DFT results

AgLi3Cl3Br [I4mm, no. 107], (100) surface plane, 5.2 Å slab by DFT-PBE => mean nearest-neighbour distance 2.434 Å, vertical distance between the film's topmost and bottommost nuclei 3.051 Å, shortest interatomic distance 2.344 Å
NiIr2Si6 [I4/mmm, no. 139], (100) surface plane, 7.9 Å slab by DFT-PBEsol => mean nearest-neighbour distance 2.357 Å, vertical distance between the film's topmost and bottommost nuclei 5.976 Å, shortest interatomic distance 2.297 Å